Calculated properties

HSE06 + transition-state theory with a kT/h prefactor predicts that the •Si≡N3 defect near the interface of Si₃N₄ on polar-face Al₀.₂₅Ga₀.₇₅N (5.1 Å into the amorphous Si3N4 from interface 2, the N face, (000-1), of Al0.25Ga0.75N against Si3N4, total charge 0, reaction: Si• + NH3 → Si-NH2 + H) (remark: one path at one site in one model; the bonds that change differ from those named; an end point may not be fully relaxed; not checked against measurements) has a decadic logarithm of the ZPVE-corrected rate constant of the reverse reaction in s⁻¹ at 125 °C of 9.5 and a decadic logarithm of the ZPVE-corrected rate constant of the reverse reaction in s⁻¹ at 400 °C of 11.1.
HSE06 + transition-state theory with a kT/h prefactor predicts that a regular Al-O bond near the interface of Al2O3 on As-terminated In0.5Ga0.5As(001) (1.0 Å into the amorphous Al2O3 from interface 1, the upper As-terminated (001) face of In0.5Ga0.5As against Al2O3, total charge 0, reaction: Al-O + NH3 → Al-NH2 + H-O) (remark: one path at one site in one model; the bonds that change differ from those named; an end point may not be fully relaxed; the products have a lower arrangement; not checked against measurements) has a decadic logarithm of the ZPVE-corrected rate constant of the reverse reaction in s⁻¹ at 125 °C of 9.5 and a decadic logarithm of the ZPVE-corrected rate constant of the reverse reaction in s⁻¹ at 400 °C of 11.1.